Simulation summary

crystal  space group  case  method  remark  mean nearest-neighbour distance [angstrom]
intermetallic V3Mo3RhGa  R3  (1+1) SL  r²SCAN  doubtful  2.479